DFT results

DFT-r2SCAN gives SnRhNiMg (F4̄3m, #216) a N(EF) including spin-orbit coupling of 0.67 per eV per atom.
DFT-r2SCAN gives HfPt2Ga2 (Pmmn) a N(EF) including spin-orbit coupling of 0.41 per eV per atom.
r²SCAN+rVV10 gives PtIrBa₃ (R3̄m, #166) a N(EF) including spin-orbit coupling of 0.52 per eV per atom.
DFT-r2SCAN gives IrNdBa₂O₆ (Fm3̄m, #225) (remark: 4f levels left out) a N(EF) including spin-orbit coupling of 0.35 per eV per atom.